DFT results

Compound & System & Theory & Remark & Core-level Mo 3d5/2 binding energy (from the Fermi level, calibrated to one measured line) [eV] & Core-level Mo 3d5/2 binding-energy shift (relative to the substrate's own line) [eV] \\
\hline
adsorbate-free Mo(110) & surface Mo atom (bonded to 10 Mo, and to Hf of the adsorbate; level with the adsorbate-free surface's top heavy atom) beside the adsorbed product of the step Hf(NMe2)4 → Hf(NMe2)3* + NMe2*, coverage 0.89 per nm² & PBEsol ΔSCF on r2SCAN+rVV10 geometries & its lab check passed, but had no case like this; the product may have lower forms & 227.53 & -0.37 \\